Q: What does PET-OMat-S (machine-learned potential) give for TiCo$_2$Al$_2$ (space group I4/mmm) (biaxial ε$_∥$ = -1%, (001) plane)?
A: The energy relative to the unstrained cell is 0.896 meV/atom and the mean in-plane stress, positive in tension is -1.131 GPa.

Q: What does PET-OMAD-S (machine-learned potential) give for Ni$_2$Al (space group P-3m1) ((11-20) in-plane biaxial strain of +2%, no out-of-plane cell relaxation)?
A: The energy relative to the unstrained cell is 10.66 meV/atom and the mean in-plane stress, positive in tension is 7.249 GPa.